compound  space group  case  functional  formation energy with Fermi level in mid gap [eV]
MgIn2SnAs4  I-42m  C-on-As substitution, at the chemical potential limit most favorable to the defect  r²SCAN+rVV10 with HSE06 band edges  2.98
CsSnSe3  P-1  interstitial H atom, at the chemical potential limit most favorable to the defect  r²SCAN+rVV10 with HSE06 band edges  1.12